compound & symmetry & method & electronic density of states near the Fermi level (within about 0.2 eV) [states/eV per atom] & ⟨v$_F$⟩ [10⁵ m/s] \\
\hline
TiRh2Al & P4/mmm & r2SCAN & 0.658 & 3.359 \\